Formula  Theory  Valence offset (film less substrate) [eV]  Conduction offset (film less substrate) [eV]
rhombohedral Ba3P2O8(0001) with a cubic InSb(111)A overlayer  r2SCAN+rVV10 with HSE06 band edges  3.15  -3.82
P-4m2 HgCdTe2(001) [zincblende (100)] on Pm-3m SrZrO3(100)  r2SCAN+rVV10 with HSE06 band edges  1.58  -2.84